Computed values

PBE0-D3(BJ)//ωB97X-D3(BJ) predicts that the gas-phase ion-pair formation e⁻ + Zr(NMe2)3(OSiH3) → Zr(NMe2)3⁺ + SiH3O⁻ + e⁻ (remark: not checked against measurements) has a thermochemical threshold energy at 0 K of 7.76 eV. r2SCAN-D4//ωB97X-D3(BJ) predicts that the gas-phase dissociative electron attachment e⁻ + CoCp(thf) → CoCp⁻ + THF (thf: tetrahydrofuran) (remark: not checked against measurements; a structure keeps a stray imaginary mode) has a thermochemical threshold energy at 0 K of 0.22 eV. CCSD(T)//ωB97X-D3(BJ) gives the gas-phase dissociative electron attachment e⁻ + ScEt2(NH2) → ScEt2⁻ + NH2 (remark: not checked against measurements; spin-contaminated) a thermochemical threshold energy at 0 K of 3.63 eV. ωB97M-V//ωB97X-D3(BJ) gives the hmds⁺ (rearranged) + GeF + 2 e⁻ dissociative-ionization channel of e⁻ + GeF(hmds) in the gas phase (hmds: bis(trimethylsilyl)amido) (remark: not checked against measurements) a thermochemical threshold energy at 0 K of 9.60 eV. r2SCAN-D4//ωB97X-D3(BJ) predicts that the gas-phase dissociative electron attachment e⁻ + SbH(tBu)2 → SbH(tBu)⁻ + tBu (remark: not checked against measurements) has a thermochemical threshold energy at 0 K of 0.55 eV. B2GP-PLYP-D3(BJ)//ωB97X-D3(BJ) predicts that the gas-phase dissociative electron attachment e⁻ + Y(NH2)(NEtMe)2 → Y(NH2)(NEtMe)⁻ + NEtMe (remark: not checked against measurements) has a thermochemical threshold energy at 0 K of 2.91 eV. B2GP-PLYP-D3(BJ)//ωB97X-D3(BJ) gives the gas-phase dissociative electron attachment e⁻ + PCl2(hmds) → PCl2 + hmds⁻ (hmds: bis(trimethylsilyl)amido) (remark: not checked against measurements) a thermochemical threshold energy at 0 K of 1.11 eV. PBE0-D3(BJ)//ωB97X-D3(BJ) gives the gas-phase dissociative electron attachment e⁻ + SiF3(iPr-amd) → SiF2(iPr-amd) + F⁻ (iPr-amd: N,N'-diisopropylacetamidinato) (remark: not checked against measurements) a thermochemical threshold energy at 0 K of 3.43 eV. CCSD(T)//ωB97X-D3(BJ) predicts that the gas-phase dissociative ionization e⁻ + HiPr-fmd → iPr-fmd + H⁺ + 2 e⁻ (parent molecule: N,N'-diisopropylformamidine) has a thermochemical threshold energy at 0 K of 17.68 eV. PBE0-D3(BJ)//ωB97X-D3(BJ) predicts that the gas-phase dissociative electron attachment e⁻ + AsMe2(SiMe3) → AsMe(SiMe3)⁻ + CH3 (remark: not checked against measurements) has a thermochemical threshold energy at 0 K of 1.43 eV. r2SCAN-D4//ωB97X-D3(BJ) gives the gas-phase dissociative ionization e⁻ + ScCp2Br → ScCpBr⁺ + Cp + 2 e⁻ (remark: not checked against measurements) a thermochemical threshold energy at 0 K of 10.08 eV. ωB97M-V//ωB97X-D3(BJ) predicts that the gas-phase dissociative ionization e⁻ + Pt(CO)3(SMe2) → Pt(CO)3⁺ + Me2S + 2 e⁻ (remark: not checked against measurements) has a thermochemical threshold energy at 0 K of 8.85 eV.